First-principles data

| compound | system | method | remark | result |
|---|---|---|---|---|
| amorphous In-Ga-Zn oxide (In:Ga:Zn = 2:1:2) | In atom (with a share of the trapped electrons; neighbours O at 2.10, 2.15, 2.32 and 2.49 Å; nearest metal Zn at 2.54 Å; 1.97 Å from the defect) at an O vacancy with one H 2.2 Å away (charge -1; as H on metal; the missing O was bonded to 2 In and 1 Zn; the metals nearest to the vacant site are Zn at 1.7 Å, In at 2.0 Å, In at 2.4 Å, Zn at 2.9 Å and Ga at 3.5 Å) | LAK on r²SCAN geometries | such values missed their lab check, which had only other elements; a learned potential made the glass; metals trap two of the electrons, and in HSE06 such forms are almost never as stable as charge +1 | nuclear quadrupole interaction constant C_Q(¹¹⁵In) -462 MHz; quadrupolar asymmetry parameter ηQ 0.42 |
| hydroxylated monoclinic ZrO2(001), with 7.5 bridging OH per nm² | reaction O-Ti(NMe2)3* + H2O → O-Ti(NMe2)2(OH)* + HNMe2 (co-reactant's ligand exchange; following O-H* + Ti(NMe2)4 → O-Ti(NMe2)3* + HNMe2; the grafted Ti is bonded to two O and one OH of the surface), 1.07 nm² cell | transition-state theory on RPBE//r²SCAN+rVV10 | r2SCAN+rVV10 missed its lab check on barriers; a higher saddle may lie on the way; a lower path may exist; the barrier may be largely the molecule's release from another site | common logarithm of the reaction rate in s⁻¹ per open site under 1 Torr of reactant gas at 100 °C -16.5; common logarithm of the reaction rate in s⁻¹ per open site under 1 Torr of reactant gas at 200 °C -12.6; common logarithm of the reaction rate in s⁻¹ per open site under 1 Torr of reactant gas at 300 °C -10.0; common logarithm of the reaction rate in s⁻¹ per open site under 1 Torr of reactant gas at 400 °C -8.1 |